Formula, Space group, Functional, Result
BiSrK6, P4/nmm, DFT (r2SCAN), formation enthalpy -0.30 eV/atom
NbTiAgBaO6, F-43m, hybrid DFT (HSE06), computed minimum direct band gap 2.89 eV; computed fundamental gap including spin–orbit effects 2.79 eV; ρ_calc 6.43 g/cm^3; energy relative to the most stable decomposition products 74 meV atom⁻¹